DFT results

| Formula | Symmetry | Theory | Calculated E_g [eV] |
|---|---|---|---|
| PtCoOSe | R3m, #160 | DFT (PBEsol) | 0.00 |